* La4MgZn2Ga in #166: DFT (r2SCAN) reflectance (450 nm) 55 %, reflectance (550 nm) 63 %, reflectance (633 nm) 60 %, reflectance (650 nm) 59 %
* RbAgRe2O8 in #12: DFT (r2SCAN) mean Bader charge (Rb) 0.92 e, mean Bader charge (Ag) 0.81 e, mean Bader charge (Re) 2.90 e, mean Bader charge (O) -0.94 e